Task: estimate the GGA-PBEsol result for diffusion of the pair of substitutional Mg and a vacancy on Si sites along the (011) twin boundary in MnP-type NiSi (remark: not checked against measurements).
Answer: defect segregation energy with respect to bulk NiSi (negative = bound) -0.42 eV